According to AMSET (on HSE06's bands), orthorhombic CdGeAs₂ (space group Pna2₁) (wavelength: 850, thickness: 800, diameter: 10, bias: 2.8, gap: HSE06, bands: hse06) has a mobility of electrons in the photodiode of 6868.3 cm²/(V s) and a mobility of holes in the photodiode of 450.7 cm²/(V s).